FeBe4Al (F-43m), without spin polarization by DFT-r2SCAN -> shear modulus G 145 GPa, Young's modulus 334 GPa
Cu4IBr2Cl (Pm) by r2SCAN+rVV10 -> shear modulus G 12 GPa, Young's modulus 33 GPa
BaRh2SnGe (P4/nmm) by DFT-r2SCAN -> shear modulus G 30 GPa, Young's modulus 81 GPa
ScAgSn (Pnma), no spin by DFT-r2SCAN -> shear modulus G 39 GPa, Young's modulus 102 GPa
ThZrMn4 (Cmc21) by DFT-r2SCAN -> shear modulus G 55 GPa, Young's modulus 129 GPa
CsNaSn2F6 (P63mc) by DFT-r2SCAN -> shear modulus G 4.4 GPa, Young's modulus 11 GPa
LuAu4 (I4/m) by DFT-PBE -> shear modulus G 34.1 GPa, Young's modulus 94 GPa
Be11C4N2 (C2/m) by r2SCAN+rVV10 -> shear modulus G 85 GPa, Young's modulus 217 GPa
SrRh2BeSi (I4mm) by DFT-r2SCAN -> shear modulus G 53 GPa, Young's modulus 127 GPa
Ag3Al (Pm-3m) by DFT-r2SCAN -> shear modulus G 24 GPa, Young's modulus 67 GPa
TlBiCdTe3 (R3m) by r2SCAN+rVV10 -> shear modulus G 12 GPa, Young's modulus 33 GPa
ScFe2B2 (I4/mmm), without spin polarization by DFT-r2SCAN -> shear modulus G 95.1 GPa, Young's modulus 245 GPa